{"compound": "zinc-blende GaAs", "space_group": "F-43m", "system": "interstitial As, net spin 1 μB at charge 0 and 0 μB at charge -1, in a metastable form at charge 0", "method": "DFT-HSE06", "offset ΔQ of the potential energy curve minima for charge states 0 and -1 [amu^½ Å]": 7.52, "largest shift in atomic position between the relaxed 0 and -1 charge states [Å]": 0.34}
{"compound": "monoclinic HfO2", "space_group": "P21/c", "system": "vacancy of O next to a vacancy of O, on the O site with 4 Hf neighbours at a mean 2.20 Å and the O site with 3 Hf neighbours at a mean 2.08 Å, net spin 1 μB at charge +1 and 0 μB at charge 0", "method": "HISS", "offset ΔQ of the potential energy curve minima for charge states +1 and 0 [amu^½ Å]": 3.01, "largest shift in atomic position between the relaxed +1 and 0 charge states [Å]": 0.15}